trigonal InAlPSb (P3m1) by SevenNet-l3i5 (machine-learned potential) → formation energy -0.24 eV atom⁻¹
orthorhombic Zr<sub>2</sub>I<sub>5</sub>Br (Amm2) by PET-OMat-S+D3(BJ) (machine-learned potential) → formation energy -1.35 eV atom⁻¹
orthorhombic BSc<sub>3</sub>N<sub>4</sub> (Imm2) by RPA@r2SCAN → formation energy -1.27 eV atom⁻¹
orthorhombic zirconium cobalt germanide Zr<sub>3</sub>Co<sub>4</sub>Ge<sub>4</sub> (Immm) by rSCAN (remark: doubtful: it includes the strain energy of another functional's geometry) → formation energy -0.61 eV atom⁻¹
C3H5NSe2 (P-1) by DFT-LDA (remark: doubtful: it includes the strain energy of another functional's geometry) → formation energy -0.06 eV atom⁻¹
orthorhombic copper indium antimonide Cu<sub>3</sub>InSb<sub>2</sub> (Cmcm) by r²SCAN → formation energy 0.00 eV atom⁻¹
orthorhombic HfTa<sub>3</sub>SiC<sub>2</sub> (Cmcm) by MACE-MPA-0 (machine-learned potential) → formation energy -0.64 eV atom⁻¹
rhombohedral LaNi<sub>4</sub>Ga<sub>2</sub>Al intermetallic (R-3m) by HSE → formation energy -0.53 eV atom⁻¹
trigonal TlCuBrI (P3m1) by TM (remark: doubtful: it includes the strain energy of another functional's geometry) → formation energy -0.43 eV atom⁻¹
orthorhombic SnGeO<sub>4</sub> (Cmmm) by GGA-PBEsol → formation energy -1.74 eV atom⁻¹
wurtzite indium antimonide by MS-PBEl → formation energy -0.11 eV atom⁻¹; vs expt.: InSb (F-43m): formation enthalpy = -7.44 kcal/mol (298 K)
rhombohedral copper silver aluminum oxide Cu<sub>3</sub>AgAl<sub>4</sub>O<sub>8</sub> (R-3m) by r²SCAN → formation energy -2.25 eV atom⁻¹
rhombohedral Sc<sub>3</sub>VRu<sub>4</sub> intermetallic (R-3m) by r²SCAN → formation energy -0.56 eV atom⁻¹
trigonal Mg<sub>4</sub>PbSiO<sub>8</sub> (P3m1) by MACE-MPA-0+D3(BJ) (machine-learned potential) → formation energy -2.47 eV atom⁻¹
TiNbCo4 (R3m) by r²SCAN (remark: doubtful) → formation energy -0.15 eV atom⁻¹
BiInSb2Te6 (C2), C2 order with 54% unlike pairs by TM (remark: doubtful: it includes the strain energy of another functional's geometry) → formation energy -0.08 eV atom⁻¹
NbRu5Al4 (P4/mmm) by TM (remark: doubtful: it includes the strain energy of another functional's geometry) → formation energy -0.61 eV atom⁻¹
TiNi2Au (P4/mmm) by RPA@r2SCAN → formation energy -0.25 eV atom⁻¹
tetragonal Ta<sub>2</sub>PtNiCu<sub>2</sub>Al<sub>2</sub> (P-4m2) by HSE → formation energy -0.39 eV atom⁻¹
PuNi3-type YNi<sub>3</sub> by WC (remark: doubtful: it includes the strain energy of another functional's geometry) → formation energy -0.42 eV atom⁻¹
IBr3 (P-1) by vdW-DF-cx (remark: doubtful: it includes the strain energy of another functional's geometry) → formation energy -0.40 eV atom⁻¹
tetragonal MoIrRh<sub>3</sub>Ni<sub>3</sub> intermetallic (P-4m2) by MACE-MPA-0 (machine-learned potential) → formation energy -0.02 eV atom⁻¹
tetragonal Lu<sub>4</sub>CuIn<sub>3</sub> intermetallic (P4/mmm) by GGA-PBEsol → formation energy -0.40 eV atom⁻¹
tetragonal Mg<sub>5</sub>Sn<sub>3</sub> intermetallic (P4/mmm) by AM05 (remark: doubtful: it includes the strain energy of another functional's geometry) → formation energy -0.11 eV atom⁻¹